First-principles data

compound; system; functional; remark; result
otherwise clean Si(001)-2×1 with an in-plane strain of −1.5%; reaction Cl* + H* → HCl(g) (recombinative desorption) at the two atoms of one dimer (Si-Cl and Si-H), 2.29 nm² surface cell; RPBE//r²SCAN+rVV10; "r2SCAN+rVV10 missed its lab check on barriers; no saddle was found"; forward reaction barrier, Ea,fwd 2.27 eV
α-cristobalite SiO₂(101) with 4.9 Q3 silanols (single Si-OH) per nm²; "reaction O-Sn(NMe2)3* → O-SnH(NMe2)2* + MeN=CH2 (β-hydride elimination; following O-H* + Sn(NMe2)4 → O-Sn(NMe2)3* + HNMe2; the grafted Sn is bonded to one O of the surface), 1.63 nm² surface cell"; ωB97M-V//r²SCAN+rVV10; not checked against measurements; forward reaction barrier, Ea,fwd 2.44 eV
H-terminated Si₀.₅Ge₀.₅(001)-(2×1), pseudomorphically strained to Si (−2.0%); reaction H* + H* → H2(g) (recombinative desorption) at neighbouring atoms of two dimers in one row (Si-H and Ge-H), 2.36 nm² surface cell; HSE06-D3(BJ)//r²SCAN+rVV10 with a ωB97M-V cluster correction; "r2SCAN+rVV10 missed its lab check on barriers; one random arrangement of the alloy"; forward reaction barrier, Ea,fwd 2.35 eV
amorphous Al₂O₃ with 7.2 OH/nm²; "reaction O-H* + Ru(EtCp)2 → O-Ru(EtCp)* + EtCpH (Ru(EtCp)2 = bis(ethylcyclopentadienyl)ruthenium) at a full inhibitor layer of acetic acid (bound by AcOH + OH* → C2H3O2* + H2O; 5.4 per nm²), 1.11 nm² supercell"; r²SCAN+rVV10; "not checked against measurements; crowded by its periodic images; from a constrained structure, not a true saddle; one patch of a glass that a learned potential made; the reference layer relaxed to a lower form; the slab has a lower form"; reaction barrier from the adsorbed state 6.27 eV
unmodified β-Si₃N₄(0001) surface; "etch step *NH2 + *NH → *N + NH3(g) (NH3 forming from NH2 and a neighbouring NH; once the site has reacted with 3 HCl), 1.50 nm² surface cell"; ωB97M-V//r²SCAN+rVV10; "not checked against measurements; the initial surface may have a lower form; the surface is metastable, as it has a lower form"; "ΔE‡ 1.11 eV; backward barrier from the adsorbed product state 1.47 eV; overall activation barrier including product desorption (maximum energy increase from any state to a subsequent one) 2.13 eV"
fluorinated β-Ga₂O₃(010), θ(F) = 11.6 nm⁻²; ligand transfer F* + SiBr4 → Br* + SiFBr3, which hands Br to a top Ga atom (originally bonded to 3 F and 2 O), 1.37 nm² surface cell; r²SCAN+rVV10; "this method missed its lab check on barriers; the saddle covers only part of the step; the surface is metastable, as it has a lower form"; "energy barrier from the adsorbed state 0.70 eV; energy of the transition state relative to the isolated reactants -0.23 eV; backward barrier from the adsorbed product state 1.41 eV; overall activation barrier including product desorption (maximum energy increase from any state to a subsequent one) 0.70 eV"